DFT results

Compound & Space group & Case & Theory & Remark & Electron affinity (EA) [eV] \\
\hline
Mo$_{2}$S$_{2}$SeTe & Pm & 2D sheet, 1-layer slab & PBE+D3(BJ) & doubtful & 3.42 \\